Calculated properties

formula	space group	system	functional	remark	result
intermetallic BaPd5Sn3	Cmcm, orthorhombic	(041) surface	DFT-r2SCAN	-	surface energy 1.00 J/m²
rubidium titanium selenide Rb2Ti2Se5	C2/m, monoclinic	-	r²SCAN+rVV10	-	shear modulus 12 GPa; Young's modulus 31 GPa
RbMo3S3	P63/m	-	DFT-r2SCAN	-	formation energy -0.96 eV per atom
Pr2C2S	C2/c, monoclinic	-	r²SCAN+rVV10	4f moments left out	net magnetic moment 0.00 μB per atom
CsLuCdTe3	Cmcm	-	DFT-HSE06	-	formation energy -1.23 eV per atom
Y2SiSe	I41/amd	-	DFT-HSE06	-	calculated band gap 0.00 eV
intermetallic ZrCu	Cm, monoclinic	-	DFT-r2SCAN	-	elongation of the equilibrium shape 1.05; flatness of the equilibrium shape 1.03; share of the equilibrium shape on its main form of face 20 %; mean surface energy of the equilibrium shape 1.773 J/m²; formation energy of a 5 nm particle 0.099 eV per atom; sphericity of the equilibrium shape 0.95
RbAsCl4	P21/c, monoclinic	-	DFT-HSE06	-	calculated least direct gap 4.60 eV